{"formula": "third transition state in the aqueous cleavage of the Si-Si bond of SiH2(OH)-Si(SiH3)2GeH3 (a cluster model of SiGe) by HF2⁻", "case": "3 further explicit waters, etchant at 1 mol/L, associative path; at this point: H transfer", "xc": "ωB97M-V/SMD//B3LYP-D4", "net atomic charge of the silicon centre from intrinsic atomic orbitals [e]": 1.43, "IAO charge on the leaving Si [e]": -0.31}
{"formula": "second intermediate on the aqueous F⁻ pathway for breaking the Si-Si bond of the Si(SiH3)(OH)2-SiH3 silicon cluster", "case": "no further explicit waters, etchant at 1 mol/L, associative path; at this point: with the bond broken and a new group on the center", "xc": "ωB97M-V/SMD//B3LYP-D4", "net atomic charge of the silicon centre from intrinsic atomic orbitals [e]": 1.59, "IAO charge on the leaving Si [e]": -0.26, "Wiberg bond index of the newly formed Si–F bond": 0.59}
{"formula": "the third transition state in the aqueous cleavage of the Si-Si bond of SiF3-SiH2F (a cluster model of silicon) by OH⁻", "case": "3 further explicit waters, etchant at 1 mol/L, associative path; at this point: 2 H transfers", "xc": "ωB97M-V/SMD//B3LYP-D4", "net atomic charge of the silicon centre from intrinsic atomic orbitals [e]": 2.09, "IAO charge on the leaving Si [e]": 0.25}
{"formula": "second intermediate in the aqueous cleavage of the Si-C bond of Si(OH)3-CH2Si(OH)3 (a cluster model of SiC or SiCO) by acid hydrolysis with H3O⁺", "case": "3 further explicit waters, etchant at 1 mol/L, dissociative path; at this point: with the bond broken and nothing in its place", "xc": "ωB97M-V/SMD//B3LYP-D4", "net atomic charge of the silicon centre from intrinsic atomic orbitals [e]": 1.94, "IAO charge on the leaving C [e]": -0.94}
{"formula": "intermediate in the aqueous cleavage of the Si-C bond of Si(OH)-CH2 at a corner of the cage Si4(CH2)6, whose other corners bear H (a cluster model of SiC) by water", "case": "3 further explicit waters, in pure water, dissociative path; at this point: with the bond broken and nothing in its place", "xc": "ωB97M-V/SMD//B3LYP-D4", "net atomic charge of the silicon centre from intrinsic atomic orbitals [e]": 1.58, "IAO charge on the leaving C [e]": -0.87}
{"formula": "fourth transition state in the aqueous cleavage of the Si-Si bond of SiH(SiH3)F-SiH3 (a cluster model of silicon) by NH2O⁻", "case": "3 further explicit waters, etchant at 1 mol/L, associative path; at this point: H transfer", "xc": "ωB97M-V/SMD//B3LYP-D4", "net atomic charge of the silicon centre from intrinsic atomic orbitals [e]": 1.25, "IAO charge on the leaving Si [e]": -0.12}
{"formula": "third transition state along the aqueous HF2⁻ etching pathway of silicon, modeled as Si-Si bond cleavage in the Si(SiH3)(OH)2-SiH3 cluster", "case": "1 further explicit water, etchant at 1 mol/L, associative path; at this point: 2 H transfers", "xc": "ωB97M-V/SMD//B3LYP-D4", "net atomic charge of the silicon centre from intrinsic atomic orbitals [e]": 1.59, "IAO charge on the leaving Si [e]": -0.14}
{"formula": "third transition state in the aqueous cleavage of the Si-H bond of SiH(OH)2-H by OH⁻", "case": "3 further explicit waters, etchant at 1 mol/L, associative path; at this point: H transfer", "xc": "ωB97M-V/SMD//B3LYP-D4", "net atomic charge of the silicon centre from intrinsic atomic orbitals [e]": 1.64, "IAO charge on the leaving H [e]": -0.42}
{"formula": "the second intermediate in the aqueous oxidation of the Si-H bond of Si(CH3)3-H (a cluster model of hydrogen-rich SiC or SiCO) by HO2⁻", "case": "3 further explicit waters, etchant at 1 mol/L, multistep oxidation; at this point: with the bond broken and a new group on the center", "xc": "ωB97M-V/SMD//B3LYP-D4", "net atomic charge of the silicon centre from intrinsic atomic orbitals [e]": 1.59, "IAO charge on the leaving H [e]": -0.55, "Wiberg bond index of the newly formed Si–O bond": 0.72}